Simulation summary

Al diffusion along the Σ9 (221)[1-10] symmetric tilt grain boundary in fcc Ir by DFT-r2SCAN (remark: this method missed its lab check) -> energy of Al in the substitutional position above its ground-state configuration there 0.00 eV, energy of the Al_Ir–v_Ir pair above the most favourable Al configuration there 1.23 eV, excess energy of interstitial or interstitialcy Al over the most favorable Al state there 1.22 eV
Al diffusion along the coincidence interface of Ru(0001) with Si-terminated 3C-SiC(111), matched at 4:3 surface cells, rotated by 30°, SiC strained by 1.4% and 1.4% by RPBE (remark: the same calculation in r2SCAN missed its lab check; an idealized interface) -> energy of Al in the substitutional position above its ground-state configuration there 0.00 eV, energy of the Al_Ru–v_Ru pair above the most favourable Al configuration there 1.80 eV
Al diffusion along the Cu(111)/Mo(110) coincidence interface, domain matching at 10:8 surface unit cells, 5.3° twist, Mo carrying strains of 0.3% and -1.7% by DFT-PBEsol (remark: the same calculation in r2SCAN missed its lab check; an idealized interface) -> energy of Al in the substitutional position above its ground-state configuration there 0.00 eV, energy of the Al_Cu–v_Cu pair above the most favourable Al configuration there 0.98 eV
Al diffusion along the coincidence interface of Rh(111) with Al-terminated α-Al2O3(0001), 3:1 coincidence cell, rotation angle 30°, Al2O3 strained by -2.2% and -2.2% by RPBE (remark: the same calculation in r2SCAN missed its lab check; an idealized interface; the cell's two interfaces act on each other across the thin layer) -> energy of Al in the substitutional position above its ground-state configuration there 0.00 eV, energy of the Al_Rh–v_Rh pair above the most favourable Al configuration there 0.30 eV, excess energy of interstitial or interstitialcy Al over the most favorable Al state there 0.21 eV
grain-boundary diffusion of Al along the (10-11)[1-210] symmetric tilt boundary of hcp Ru by RPBE (remark: the same calculation in r2SCAN missed its lab check) -> energy of Al in the substitutional position above its ground-state configuration there 0.00 eV, energy of the Al_Ru–v_Ru pair above the most favourable Al configuration there 1.84 eV
Al diffusing along the Σ11 (332)[1-10] STGB of fcc Cu by DFT-r2SCAN (remark: this method missed its lab check) -> energy of Al in the substitutional position above its ground-state configuration there 0.00 eV, energy of the Al_Cu–v_Cu pair above the most favourable Al configuration there 0.51 eV, excess energy of interstitial or interstitialcy Al over the most favorable Al state there 0.76 eV